DFT results

formula; space group; method; elastic constant C44 [GPa]; Voigt-Reuss-Hill Poisson ratio ν_VRH; longitudinal acoustic velocity (polycrystalline average) [km/s]; isotropic aggregate VS [km/s]; θD from elastic constants [K]
Ca₂Pd₃Ga; R-3m, rhombohedral; SevenNet-0 (machine-learned potential); 20.44; 0.368; 4.289; 1.957; 245.3